Task: estimate the HSE06 + transition-state theory with a kT/h prefactor result for host O atom near the interface of a-SiO2 on a-InGaZnO4 (5.6 Å into the amorphous SiO2 from interface 1, total charge +1, reaction: O-H → H on another O, sought towards the channel's middle) (remark: one path at one site in one model; the products have a lower arrangement; not checked against measurements).
Answer: zero-point-corrected log10 of the reverse reaction rate in s⁻¹ at 125 °C 6.7 and zero-point-corrected log10 of the reverse reaction rate in s⁻¹ at 400 °C 9.5

Q: What does transition-state theory on r²SCAN+rVV10 give for the reaction O-[C4H12NSi]* + Hf(OtBu)4 → O-Hf(OtBu)3* + [C4H12NSi]OtBu (Hf(OtBu)4 = tetrakis(tert-butoxo)hafnium) at a full inhibitor layer of bis(dimethylamino)dimethylsilane (bound by SiMe2(NMe2)2 + H* → SiC4H12N* + C2H7N; 1.7 per nm²) on amorphous HfO2 with 6.7 OH per nm² (1.19 nm² cell, gas at 10 Pa) (remark: not checked against measurements; crowded by its periodic images; from a constrained structure, not a true saddle; one patch of a glass that a learned potential made; the separated products may be too high; with estimated vibrations)?
A: The log10 of the net turnover frequency in s⁻¹ at 150 °C, neglecting competing reactions is -20.0, the log10 of the net turnover frequency in s⁻¹ at 250 °C, neglecting competing reactions is -17.0 and the log10 of the net turnover frequency in s⁻¹ at 350 °C, neglecting competing reactions is -14.9.